atomic N adsorbed on Ru(0001) precovered with 1.3 cod per nm², 1.59 nm² cell, cod: 1,5-cyclooctadiene by rev-vdW-DF2 => shortest N-Ru distance (adsorbate N, surface Ru) 1.92 Å